## orthorhombic Y2W3O12, Mg_Y center, in the growth regime where the defect forms most readily
r²SCAN with HSE06 band edges results
remark: further charges may be stable
formation energy with Fermi level in mid gap: 1.22 eV